Calculated properties

crystal, space group, method, result
CLaMo2Si2, P4/mmm, MACE-MPA-0 (machine-learned potential), second-order elastic constant C44 77.21 GPa; polycrystalline Poisson's ratio ν (Hill average) 0.287
BrCsF, I4/mmm, HSE06, second-order elastic constant C44 4.28 GPa; polycrystalline Poisson's ratio ν (Hill average) 0.326; polycrystalline P-wave velocity 2.526 km/s; polycrystalline transverse sound velocity 1.283 km/s; elastic Debye temperature θ_D 135.2 K
Zr3Ti5N8, R-3m, PET-OMAD-S (machine-learned potential), second-order elastic constant C44 183.5 GPa; polycrystalline Poisson's ratio ν (Hill average) 0.262
As2P6Sc3Y5, R-3m, PET-OMAD-S (machine-learned potential), second-order elastic constant C44 74.70 GPa; ω_max(Γ) of the simulation cell 333.4 cm-1; mixing energy relative to Y5Sc3As8 and Y5Sc3P8 in the R-3m structure 1.448 meV per atom; polycrystalline Poisson's ratio ν (Hill average) 0.240; polycrystalline P-wave velocity 6.011 km/s; polycrystalline transverse sound velocity 3.517 km/s
KLiTe, P4/nmm, PET-OMat-S (machine-learned potential), second-order elastic constant C44 10.81 GPa; polycrystalline Poisson's ratio ν (Hill average) 0.237; polycrystalline P-wave velocity 3.380 km/s; polycrystalline transverse sound velocity 1.984 km/s; elastic Debye temperature θ_D 209.8 K
Sc4ZrAg5, P4/mmm, PET-OMat-S (machine-learned potential), second-order elastic constant C44 43.08 GPa; polycrystalline Poisson's ratio ν (Hill average) 0.367; polycrystalline P-wave velocity 4.152 km/s; polycrystalline transverse sound velocity 1.904 km/s; elastic Debye temperature θ_D 234.1 K
C5Si2Sn, I-4, SevenNet-0 (machine-learned potential), second-order elastic constant C44 173.9 GPa; ω_max(Γ) of the simulation cell 936.1 cm-1; polycrystalline Poisson's ratio ν (Hill average) 0.273; Vickers hardness (empirical model) 19.73 GPa; polycrystalline P-wave velocity 9.387 km/s; polycrystalline transverse sound velocity 5.244 km/s
Zr2AuZn, P4/mmm, PET-MAD-S 1.6 (machine-learned potential), second-order elastic constant C44 54.62 GPa; polycrystalline Poisson's ratio ν (Hill average) 0.385